[N12] ScInZnSe3(010) surface (P2_1/m), d_slab = 7.7 Å: CBM depth below vacuum = 3.34 eV
[PBEsol] MnAg4Pt4 (Cm): formation energy per atom = -0.03 eV per atom
[HSE06] BaIrRhB2 (I-4m2), S(B), 1 out of 10: density of states within about 0.4 eV of the Fermi energy = 0.220 states/eV per atom
[vdW-DF3-opt2] Sc3Pd7 (P-1), Cd(Pd) (site 4 of 4), 1 out of 21: density of states within about 0.4 eV of the Fermi energy = 0.311 states/eV per atom
[r2SCAN+rVV10] Nb3Mn8Ir (P3m1), neutral Nb-on-Mn antisite (site 1 of 4), 36-atom cell: density of states within about 0.4 eV of the Fermi energy = 1.134 states/eV per atom
[r2SCAN] MoCrPt14 (P4/mmm), B(i)×, 32-site supercell, all Δμ = 0 relative to the elemental phases: formation energy = 0.22 eV
[r2SCAN] CaHOF (Pmn21), (100) surface, 7.0 Å film: ionization energy = 6.31 eV
[SevenNet-l3i5 (machine-learned potential)] K2HfH4F2 (Amm2) (remark: doubtful: the cell and its end members may not have kept one structure): alloy formation enthalpy from the P-62m parent compounds K2HfH6 and K2HfF6 = 30.85 meV per atom
[HSE06] CrPt5 (P4/mmm), (101) surface, 10.6 Å film (remark: doubtful: it includes the strain energy of another functional's geometry): surface energy per unit area = 1.83 J m-2
[BEEF-vdW] CoPd2Ni5 (Immm), (001) surface, 15.0 Å film (remark: doubtful: it includes the strain energy of another functional's geometry): surface energy per unit area = 1.89 J m-2
[r2SCAN+SOC] WOF3 (Cmcm): density of states within about 0.2 eV of the Fermi energy = 0.622 states/eV per atom
[PBEsol] LaScO3 (R-3c): formation energy per atom = -3.62 eV per atom
[r2SCAN] SrMgAgAl2 (Imm2), V(Sr)×, simulation box of 25 atoms: mean outward displacement of first-shell atoms from the defect site = -0.016 Å, maximum host-atom displacement = 0.146 Å
[r2SCAN+rVV10] NbSn3S8, nanosheet: WF = 5.81 eV
[PBEsol] InSnSb (P3m1), Ga(Sn), 25% Ga doping: density of states within about 0.4 eV of the Fermi energy = 0.405 states/eV per atom
[HSE06] Sr5Nb2V2O15 (P3m1) (remark: doubtful: the cell and its end members may not have kept one structure): alloy formation enthalpy from the P-3m1 parent compounds Sr5Nb4O15 and Sr5V4O15 = 8.998 meV per atom
[PBEsol+DMFT] ZrW4O12 (I4/mmm), Mo substituting for W, 1 in 8: maximum PM-phase persistent d-shell moment = 0.588 μB, largest equal-time local magnetic moment of any d shell = 1.774 μB
[HSE06] CuSnSbSe3(110) surface (P2_1/m), d_slab = 10.7 Å (remark: doubtful: it includes the strain energy of another functional's geometry): surface energy per unit area = 0.11 J m-2
[PBEsol] BeTl2GeTe4 (I-42m) (remark: without LO-TO splitting): highest phonon wavenumber at q = 0 (without LO–TO splitting) = 411 1/cm
[MACE-MPA-0 (machine-learned potential)] CoPtNiCuAl4 (I4mm): K_0 = 165 GPa
[PBEsol] PbCd3Se2Te2 (Cm), Sb(Se) (4-fold site), 1 out of 8 (remark: doubtful): total spin moment per cell = 0.333 μB, largest on-site spin moment = 0.061 μB
[r2SCAN] Y2Se3(0001) surface (R-3c), d_slab = 9.6 Å: surface energy per unit area = 0.21 J m-2
[PET-OMat-S (machine-learned potential)] Fe4Pt2Pd5Ni5 (Cm): isotropic shear modulus μ (Hill approximation) = 79.88 GPa, Hill Young's modulus E_H = 201.8 GPa, ν_H = 0.263
[PBEsol] Hf3TaNi2 (Fmm2): calculated band-gap energy = 0.00 eV
[r2SCAN] Ba2Pd6GeAs(11-20) surface (R-3m), d_slab = 10.0 Å: density of states within about 0.2 eV of the Fermi energy = 0.293 states/eV per atom
[r2SCAN+SOC] Nb3WMo8(001) surface (Immm), d_slab = 4.7 Å (remark: doubtful: it includes the strain energy of another functional's geometry): surface energy per unit area = 3.75 J m-2
[PET-MAD-S 1.6 (machine-learned potential)] Ti6PtTe2 (P-62m): lowest Γ-point phonon frequency excluding acoustic modes (imaginary reported as negative) = 89.80 1/cm
[HSE06] trigonal BaSi2, Ba(Si)×, simulation box of 54 atoms: density of states within about 0.4 eV of the Fermi energy = 0.264 states/eV per atom
[PBEsol] IrRh2CoAl4 (R-3m): elastic stiffness c33 = 391.6 GPa, elastic stiffness c44 = 97.87 GPa, ν_H = 0.283, longitudinal sound velocity v_l (polycrystalline) = 6.266 km/s, isotropic aggregate V_S = 3.446 km/s, elastic Debye temperature θ_D = 489.1 K
[HSE06] KMnCl3 (P-1): calculated largest energy gap near the Fermi level = 5.530 eV, calculated HOMO-LUMO energy gap ΔE_HL = 5.530 eV, largest on-site spin moment = 4.463 μB [experiment: KMnCl3 (β, Pnma): ordered moment = 3.78 μB (for Mn, spiral magnetic structure)]
[PET-MAD-S 1.6 (machine-learned potential)] La3Al2Ga2 (Immm): isotropic aggregate V_S = 2.053 km/s, elastic Debye temperature θ_D = 228.7 K
[HSE06] PbO (I4/m), Pb(i)×, Pb-rich environment, 24 atoms per supercell (remark: doubtful: it includes the strain energy of another functional's geometry): formation energy = 2.67 eV